Computed values

ordered GaSb₀.₅P₀.₅ (P4̄m2) by r²SCAN+rVV10 => abs(C_Q) for Sb 61.3 MHz, highest zero-field quadrupole resonance frequency of the Sb nuclei 18.4 MHz, phosphorus electric field gradient (V_zz) -1.44 ×10²¹ V/m², quadrupole asymmetry parameter for phosphorus 0.00
CrB-type ThCo by DFT-r2SCAN => abs(C_Q) for Co 44.3 MHz, highest zero-field quadrupole resonance frequency of the Co nuclei 9.16 MHz
Y₃RuIr₂In₂Sn (Amm2) by DFT-r2SCAN => abs(C_Q) for In 64.4 MHz, highest zero-field quadrupole resonance frequency of the In nuclei 10.7 MHz, tin electric field gradient (V_zz) 5.26 ×10²¹ V/m², quadrupole asymmetry parameter for tin 0.43
Rb₂GeCl₅F (I4mm) by r²SCAN+rVV10 => abs(C_Q) for Ge 15.2 MHz, highest zero-field quadrupole resonance frequency of the Ge nuclei 2.54 MHz, fluorine electric field gradient (V_zz) 15.4 ×10²¹ V/m², quadrupole asymmetry parameter for fluorine 0.00